Calculated properties

Y2Po2Te [R-3m, rhombohedral] by HSE06+D3 -> calculated Eg (direct) 1.61 eV, mass per unit volume 7.19 g/cm³, decomposition energy (negative if stable) 71 meV atom⁻¹
Hf2O2SeS [P21, monoclinic] by DFT-PBE -> calculated Eg (direct) 3.18 eV
LaBiO2Cl2 [Pmma, orthorhombic] by r2SCANh -> calculated Eg (direct) 5.22 eV, mass per unit volume 6.46 g/cm³
KY(CO3)2 [P-6, hexagonal] by r2SCANh -> calculated Eg (direct) 5.53 eV, mass per unit volume 2.91 g/cm³, decomposition energy (negative if stable) 49 meV atom⁻¹
M-type LuTaO4 [C2/c, monoclinic] by DFT-HSE06 -> calculated Eg (direct) 5.84 eV
BiSbPoS2 [P21/c, monoclinic] by DFT-HSE06 -> calculated Eg (direct) 1.50 eV
CaO4H4(O2) [P-1, triclinic] by DFT-HSE06 -> calculated Eg (direct) 5.29 eV
Cs2NaAcI6 [C2/m, monoclinic] by DFT-HSE06 -> calculated Eg (direct) 4.50 eV